ωB97X-D3(BJ) run on gaseous EtCp, name: ethylcyclopentadienyl radical finished: Hirshfeld spin population on the CH2 group = 0.07, Hirshfeld spin population on the C atom that bears no H = 0.36, lowest Hirshfeld spin population on one CH group = -0.04, highest Hirshfeld spin population on one CH group = 0.37